Computed values

When monoclinic W2CuYbO8 (001) (P2/c, no. 13) (terminated by half a layer of YbCu, with O beneath) is calculated with r2SCAN, the outward displacement of the outermost Cu atoms relative to the slab centre is -1.03 Å and the outward displacement of the outermost Yb atoms relative to the slab centre is -0.36 Å.

We ran r2SCAN with HSE06 band edges on a zirconium substitutional on lithium (ZrLi) in trigonal NbLiO3 (remark: further charges may be stable) and found that its triple donor level (+2/+3) above Ev is 4.21 eV and its triple donor level (+2/+3) below Ec is 0.83 eV.